DFT results

formula & symmetry & case & method & mean width of the phonons, as a share of their frequency, at 300 K by the Boltzmann equation in HSE06, with one element's mass changed [%] & share of the lattice thermal conductivity that is tunnelling between modes at 300 K by the Boltzmann equation in HSE06, with one element's mass changed [%] & share of the heat-carrying phonons' scattering that is by four-phonon collisions at 300 K by the Boltzmann equation in HSE06, with one element's mass changed [%] & free path beyond which half of the heat is carried at 300 K by the Boltzmann equation in HSE06, with one element's mass changed [nm] \\
\hline
CrCuTe$_{2}$ & R3m & temperature: 300, mass of: Te, mass: 79.0 & Boltzmann equation in the hybrid HSE06, with Te's mass set to 79 & 3.44 & 2.40 & 9.1 & 63.5 \\
NiTeO$_{4}$ & P2$_{1}$/c & temperature: 300, grain: 20, mass of: Te, mass: 72.6 & Boltzmann equation in the hybrid HSE06, with Te's mass set to 72.6 & 0.95 & 1.52 & 5.2 & 48.1 \\
VMg$_{4}$O$_{5}$ & C2/m & temperature: 300, mass of: V, mass: 24.3 & Boltzmann equation in the hybrid HSE06, with V's mass set to 24.3 & 0.68 & 2.37 & 8.5 & 37.7 \\
SnAu$_{3}$P$_{7}$ & P2$_{1}$/m & temperature: 300, mass of: P, mass: 137.0 & Boltzmann equation in the hybrid HSE06, with P's mass set to 137 & 2.37 & 8.05 & 8.3 & 61.1 \\
UCr$_{2}$O$_{6}$ & P$\bar{3}$1m & temperature: 300, mass of: U, mass: 48.0 & Boltzmann equation in the hybrid HSE06, with U's mass set to 48 & 0.60 & 1.00 & 3.0 & 50.6 \\
Y$_{3}$Gd$_{5}$O$_{12}$ & I2$_{1}$2$_{1}$2$_{1}$ & temperature: 300, mass of: Y, mass: 157.2 & Boltzmann equation in the hybrid HSE06, with Y's mass set to 157.2 & 1.54 & 7.22 & 2.4 & 132.7 \\
barium tetragermanate & P321 & temperature: 300, mass of: Ba, mass: 45.0 & Boltzmann equation in the hybrid HSE06, with Ba's mass set to 45 & 1.36 & 16.13 & 6.8 & 24.2 \\
GdLaO$_{2}$ & R$\bar{3}$m & temperature: 300, mass of: O, mass: 48.0 & Boltzmann equation in the hybrid HSE06, with O's mass set to 48 & 0.65 & 0.46 & 6.5 & 32.1 \\
CuCr2O4 & I41/amd & temperature: 300, grain: 20, mass of: Cu, mass: 24.0 & Boltzmann equation in the hybrid HSE06, with Cu's mass set to 24 & 2.56 & 5.94 & 6.5 & 51.2 \\
molybdenum(III) oxide & R$\bar{3}$c & temperature: 300, mass of: Mo, mass: 27.0 & Boltzmann equation in the hybrid HSE06, with Mo's mass set to 27 & 0.26 & 0.43 & 1.3 & 81.0 \\
CdV$_{2}$O$_{10}$P$_{2}$ & Fdd2 & temperature: 300, grain: 50, mass of: Cd, mass: 40.1 & Boltzmann equation in the hybrid HSE06, with Cd's mass set to 40.1 & 5.29 & 42.34 & 30.7 & 2.0 \\
Ni$_{4}$MgO$_{8}$ & R$\bar{3}$m & temperature: 300, mass of: Mg, mass: 137.0 & Boltzmann equation in the hybrid HSE06, with Mg's mass set to 137 & 0.80 & 2.00 & 5.0 & 31.1 \\
PtVO4 & I41md & temperature: 300, mass of: Pt, mass: 51.0 & Boltzmann equation in the hybrid HSE06, with Pt's mass set to 51 & 1.29 & 2.82 & 6.2 & 75.9 \\
ordered HgSe$_{0.25}$S$_{0.75}$ & R3m & temperature: 300, mass of: Hg, mass: 112.4 & Boltzmann equation in the hybrid HSE06, with Hg's mass set to 112.4 & 7.40 & 12.00 & 47.0 & 39.5 \\
GaHf$_{2}$N & P6$_{3}$/mmc & temperature: 300, mass of: N, mass: 56.0 & Boltzmann equation in the hybrid HSE06, with N's mass set to 56 & 0.69 & 0.71 & 5.5 & 38.4 \\
Cr$_{2}$BaO$_{4}$ & Pmmn & temperature: 300, mass of: Ba, mass: 40.0 & Boltzmann equation in the hybrid HSE06, with Ba's mass set to 40 & 0.81 & 2.84 & 2.7 & 59.0 \\